Simulation summary

Within DFT-r2SCAN, NiZnBi in P21/m is found to have a states at the Fermi level of 0.32 per eV per atom.
Ba2Ag2NiO2Se2 in I4/mmm was studied in DFT-r2SCAN, where its electrons per atom (filled shells, O 2p) equals 5.3, its band centre from the valence band top (filled shells, O 2p) equals -2.23 eV, its electrons per atom (filled shells, Se 4p) equals 5.1 and its band centre from the valence band top (filled shells, Se 4p) equals -2.42 eV.
YMg14Zr in P-6m2 was studied in DFT-r2SCAN, where its plasma frequency equals 3.58 eV, its rms Fermi velocity equals 4.44 ×10⁵ m/s, its resistivity times mean free path equals 18.9 ×10⁻¹⁶ Ω m², its lowest plasma frequency equals 3.11 eV, its highest plasma frequency equals 3.79 eV and its resistivity times mean free path along best axis equals 17.4 ×10⁻¹⁶ Ω m².
Y3RuZn in Fmmm was studied in DFT-r2SCAN, where its states at the Fermi level equals 0.75 per eV per atom.